First-principles data

Within PBEsol, Si4TiZr (F222, no. 22) is found to have a V/N of 15.1 A^3/atom.